Simulation summary

We ran LDA on an isolated sheet of WZrS3Se (remark: doubtful: it includes the strain energy of another functional's geometry) and found that its formation energy is -1.05 eV/atom.
We ran SevenNet-l3i5 (machine-learned potential) on nickel tin silicide (Ni4SnSi) (space group P-6m2, no. 187) and found that its formation energy is -0.28 eV/atom.
When ReMoSSe3 (space group P3m1, no. 156) is calculated with LDA (remark: doubtful: it includes the strain energy of another functional's geometry), the formation energy is -0.50 eV/atom.
We ran PBE on the Sc-Co-Pt-Al compound Sc5Co3Pt6Al7 (space group P-6, no. 174) and found that its formation energy is -0.79 eV/atom.
We ran MACE-MPA-0 (machine-learned potential) on HfMoN2 (space group P-6m2) and found that its formation energy is -0.93 eV/atom.
We ran PBEsol on the Fe-Ru compound Fe7Ru (space group Im-3m, no. 229) and found that its formation energy is 0.07 eV/atom.
We ran r2SCAN+D3(BJ)-ATM on Ga2NP (space group P3m1, no. 156) and found that its formation energy is -0.03 eV/atom.
When CdBe3S2Se2 (space group P3m1, no. 156) is calculated with SCAN (remark: doubtful: it includes the strain energy of another functional's geometry), the formation energy is -0.93 eV/atom.
We ran PBE on magnesium zinc telluride (MgZnTe2) (space group R3m, no. 160) and found that its formation energy is -0.65 eV/atom.
When magnesium copper zinc oxide (MgCu2Zn2O5) (space group R3m, no. 160) is calculated with WC (remark: doubtful: it includes the strain energy of another functional's geometry), the formation energy is -1.23 eV/atom.
When δ-AuSn (space group P63/mmc) is calculated with rSCAN (remark: doubtful: it includes the strain energy of another functional's geometry), the formation energy is -0.13 eV/atom. In experiments on it, the formation enthalpy is -30.1 kJ/mol (NiAs type, 298 K).
When ZrSi2O6 (space group C222, no. 21) is calculated with r²SCAN (remark: doubtful: it includes the strain energy of another functional's geometry), the formation energy is -3.17 eV/atom.
When rock-salt GeC is calculated with r2SCAN+rVV10 (remark: doubtful: it includes the strain energy of another functional's geometry), the formation energy is 1.22 eV/atom.
We ran PET-OMAD-S (machine-learned potential) on indium gallium aluminum antimonide (InGaAlSb3) (space group P3m1, no. 156) and found that its formation energy is -0.09 eV/atom.
When scandium thallium phosphide (Sc2TlP3) (space group P-6m2, no. 187) is calculated with WC (remark: doubtful: it includes the strain energy of another functional's geometry), the formation energy is -0.73 eV/atom.
We ran WC on yttrium indium gallium oxide (YInGa2O6) (space group R3, no. 146) and found that its formation energy is -2.21 eV/atom.